Simulation summary

With DFT (PBE), we obtain for trigonal HgZnO$_{2}$ [P3m1, #156] an atomic volume of 14.9 A^3/atom.